* Σ19 (116)[1-10] symmetric tilt bicrystal of bcc Mo with Mn at the grain boundary, solute coverage of 1.63 nm⁻²: RPBE (remark: the same calculation in r2SCAN missed its lab check) segregation energy from its most stable site in bulk Mo (negative if bound) (most stable site) -1.04 eV